Calculated properties

According to DFT-r2SCAN, Au₂Mg₃ (R3̄m, No. 166) has a density of 7.792 g/cm³, a mean distance to the nearest neighbour of 2.765 Å, a lattice constant a of 3.270 Å, a lattice constant c of 32.22 Å and a mean distance from the Mg site to its 12 nearest neighbours of 3.098 Å.